First-principles data

Compound & Space group & System & Theory & Remark & Result \\
\hline
aqueous-phase scission by HF2⁻ of the Si–O linkage in the SiF3–OB(OH)3⁻ cluster representing borosilicate glass & - & 3 further explicit waters, etchant at 1 mol/L, associative path & r²SCAN-D4/SMD//B3LYP-D4 & this method missed its lab check; the change with temperature is unreliable; continuum solvation is poor at so high a charge & decadic logarithm of the Eyring–Polanyi rate per bond in s⁻¹ at 80 °C with etchant at 1 mol dm⁻³ 7.9 \\
β-Si3N4(0001) with 6.0 F and 6.0 NH per nm² & - & Hf atom (in C4H12HfO4; bonded to 4 O, and to F of the surface) of reacted Hf(OMe)4 (turned into C4H12FHfO4 (with F from the slab, on Si)), coverage 0.67 per nm² & r²SCAN on r²SCAN+rVV10 geometries & other products may be lower & Bader effective charge of hafnium in the ground state 2.59 e; final-state Bader charge of Hf, including the core-hole charge 2.75 e; adsorbate Bader electron gain in the core-hole state (overstates charge transfer) 0.17 \\
SrPtIn & Pnma & r2SCAN structure, axes b < a < c & r²SCAN + spin-orbit coupling + Boltzmann transport with a constant mean free path & the same calculation in r2SCAN missed its lab check; so anisotropic that a polycrystal's value can lie far from the mean & low-field Hall coefficient R0 for H ∥ a at T = 295 K 4.40 ×10⁻¹⁰ m³/C; initial slope dρ_H/dB of the ordinary Hall resistivity for B ∥ b at 295 K (negative if electron-like) -5.23 ×10⁻¹⁰ m³/C; RH (ordinary, B → 0, B ∥ c, T = 295 K, negative if electron-like) 3.93 ×10⁻¹⁰ m³/C; direction-averaged ordinary low-field Hall coefficient RH at 295 K (negative for electrons) 1.03 ×10⁻¹⁰ m³/C \\
clean (111) facet of Cu & - & RuO4 adsorbed on a full inhibitor layer of benzenethiol (bound by PhSH → C6H5S* + ½ H2; 5.4 per nm²), 1.48 nm² cell, gas at 10 Pa & transition-state theory on optB88-vdW//r²SCAN+rVV10 & not checked against measurements; the adsorbed precursor is ionized, so this holds only at about one per cell; with estimated vibrations & log10 θeq of the intact molecule at 250 °C, neglecting reactions -3.2 \\